DFT results

Formula  Symmetry  System  Method  Workfunction [eV]
Hf₃Te  P4/nmm  (001) surface  r2SCAN meta-GGA  4.0
Zr₅Sn₃C  P6₃/mcm  (213̄0) surface  r2SCAN meta-GGA  4.4